Calculations on CaRhZn4 (Pmma) with DFT-r2SCAN yield a nearest neighbours (Rh–Zn) of 2.42 Å and a nearest neighbours (Ca–Rh) of 2.78 Å.
Calculations on orthorhombic ZnLuCsTe2Se (Cmcm, no. 63) with r2SCAN+rVV10 yield a nearest neighbours (Zn–Se) of 2.56 Å, a nearest neighbours (Zn–Te) of 2.61 Å, a nearest neighbours (Lu–Se) of 2.87 Å and a nearest neighbours (Cs–Se) of 3.72 Å.